Computed values

Mg2InNbO6 (space group R3) | r2SCAN shifted to the HSE06 gap | long-wavelength refractive index: 2.00 | high-frequency dielectric constant: 3.98 | refractive index at a wavelength of 589 nm: 2.04 | optical birefringence (λ → ∞): 0.051 | refractive-index anisotropy at 589 nm: 0.056 | reciprocal dispersive power: 31
C15 GdMg2 | r²SCAN | volume-specific absorption cross-section σ_abs/V of a small sphere in H₂O (400–700 nm): 23 μm²/μm³ | volume-specific absorption cross-section σ_abs/V of a small sphere in H₂O (700–1350 nm): 5.5 μm²/μm³
Ca2Au3Zn4Ga (space group P-4m2) | r²SCAN | real relative permittivity (n² − k²) at 633 nm: -19 | imaginary part of the dielectric function at 633 nm: 15
Rh4PtAl5 (space group P4/mmm) | r²SCAN | DOS(EF) (with SOC): 0.38 per eV per atom | cohesive energy including spin-orbit coupling: 5.52 eV per atom
MgV5O10 (space group P1, No. 1) | r2SCAN+U | computed band-gap energy: 0.27 eV
Mg2Au8Sb (space group C2/m, No. 12) | r²SCAN | Mg–Au nearest-neighbor distance: 2.79 angstrom | Au–Sb nearest-neighbor distance: 2.91 angstrom
Ba3Mo2O8 (space group C2, No. 5) | r2SCAN+U | conduction-band effective mass: 6.70 mₑ
ordered SrMg2Ge1.5Si0.5 (space group P-4m2, No. 115) | r²SCAN | imaginary part of the dielectric constant due to interband transitions at 0.5 eV: 22 | imaginary part of the dielectric constant due to interband transitions at 0.75 eV: 9.5 | imaginary part of the dielectric constant due to interband transitions at 1 eV: 7.2 | imaginary part of the dielectric constant due to interband transitions at 1.25 eV: 4.8 | imaginary part of the dielectric constant due to interband transitions at 1.5 eV: 3.7 | imaginary part of the dielectric constant due to interband transitions at 2 eV: 8.3
Y4Te2SeS4 (space group C2/m, No. 12) | r2SCAN+rVV10 | bandgap pressure coefficient αP: -53.2 meV/GPa | computed ∂Eg/∂(ln V): 3.17 eV | computed slope of the minimum direct gap vs. ln(V/V0): 3.17 eV | bulk modulus under hydrostatic loading: 59.5 GPa
C20H25NO4 (space group P1, No. 1) | r2SCAN+rVV10 | ΔE(VB1–VB2): 0.14 eV
Rb2K5Au3O2 (space group I4/mmm, No. 139) | r²SCAN | density of states effective mass for electrons: 1.7 mₑ | conduction-band effective DOS at 300 K: 5.8e+19 cm⁻³ | splitting between the lowest and second-lowest conduction bands: 0.21 eV | hole eff. mass: 2.3 mₑ | valence-band density-of-states effective mass: 7.8 mₑ | valence band effective density of states Nv at 300 K: 5.5e+20 cm⁻³
La2AsP (space group R-3m) | r2SCAN+rVV10 | E_f: -1.82 eV per atom